compound & symmetry & case & functional & calculated band gap [eV] \\
\hline
orthorhombic CsSnBr3 & Pnma & - & DFT (r2SCAN) & 2.84 \\
CoNi4Pd & P3m1 & - & WC & 0.00 \\
HfO6Pd2 & P-31m & - & DFT (PBEsol) & 1.07 \\
NbPSbW & Imm2 & - & hybrid DFT (HSE06) & 0.00 \\
K3RbAg2Bi2 & Pm & - & hybrid DFT (HSE06) & 1.17 \\
Hf2InMo & P4/mmm & at 6 GPa & hybrid DFT (HSE06) & 0.00 \\
LiLuTe2 & R-3m & - & hybrid DFT (HSE06) & 1.73 \\
Ca4PbTeSe4 & I4/m & - & DFT (PBEsol) & 1.39 \\